DFT results

DFT (r2SCAN) run on a-InGaZnO4 at a low density of 4.75 g/cm³, O atom (bonded to 1 In, 1 Ga and 1 Zn; 2.85 Å from the defect) at an O vacancy holding one H (charge -1; as H on metal; the missing O was bonded to 1 In, 1 Ga and 1 Zn; nearest metals In at 1.7 Å, Zn at 1.8 Å, Ga at 2.3 Å, In at 3.7 Å and In at 4.2 Å) (remark: such values missed their lab check; a learned potential made the glass; metals trap two of the electrons, and in HSE06 such forms are almost never as stable as charge +1) finished: C_Q(¹⁷O) = 3.94 MHz, asymmetry parameter η of the electric field gradient tensor = 0.65